Computed values

[DFT-r2SCAN] Co2NiGe2 in Pmma, (210) face: surface energy = 1.82 J/m2
[r²SCAN+rVV10] BiSb3Se6 in R3m, (0001) surface: surface energy = 0.16 J/m2
[DFT-r2SCAN] Nb4MoMn in P4/mmm, (116) face, treated as non-magnetic: surface energy = 2.83 J/m2
[DFT-PBEsol] Hg5Pb in Pmmn, (102) face: surface energy = 0.32 J/m2
[DFT-r2SCAN] Ba3RhO5 in Immm, (012) surface: surface energy = 0.85 J/m2
[DFT-r2SCAN] Cd4ZnTe5 in I-4, (210) surface: surface energy = 0.28 J/m2
[r²SCAN+rVV10] HfSnTe4 in Cmc21, (041) face: surface energy = 0.23 J/m2
[DFT-r2SCAN] Ca2GaN in Cmcm, (150) face: surface energy = 0.63 J/m2
[r²SCAN+rVV10] Pd8Ge in I4/mmm, (411) face: surface energy = 1.86 J/m2
[DFT-r2SCAN] Mn3Ir in P63/mmc, (10-10) surface: surface energy = 1.73 J/m2
[DFT-PBEsol] Sc5Ge4 in Pnma, (100) face: surface energy = 1.38 J/m2
[DFT-r2SCAN] Pt8In2P in P4/mmm, (001) face: surface energy = 1.42 J/m2
[DFT-r2SCAN] Fe2Co3Ge in P-3m1, (0001) face: surface energy = 2.17 J/m2
[r²SCAN+U] Fe2TiO5 in Cmcm, (110) surface: surface energy = 0.96 J/m2
[r²SCAN+rVV10] TaNbB in Cmcm, (101) face: surface energy = 3.32 J/m2
[r²SCAN+D4] Bi2GeTe4 in R-3m, (0001) face: surface energy = 0.12 J/m2
[DFT-r2SCAN] Sr3Pt4Cd7 in C2/m, (112) face: surface energy = 0.74 J/m2
[r²SCAN+rVV10] Rh2In5 in P63/mmc, (10-10) face: surface energy = 1.01 J/m2
[r²SCAN+rVV10] InSbF6 in R-3, (14-50) face: surface energy = 0.22 J/m2
[DFT-r2SCAN] Hf3Ti2Al3 in R-3m, (0001) face: surface energy = 1.92 J/m2
[DFT-r2SCAN] AgCuCdSiS4 in I-4, (001) surface (remark: may be polar): surface energy = 1.15 J/m2
[r²SCAN+rVV10] CuSb in P63/mmc, (11-22) surface: surface energy = 0.85 J/m2
[r²SCAN+rVV10] Li5F2 in R-3m, (0001) face (remark: perhaps lowered by a distortion): surface energy = 0.87 J/m2
[DFT-r2SCAN] Pd6Cd2H in Fm-3m, (111) surface: surface energy = 1.18 J/m2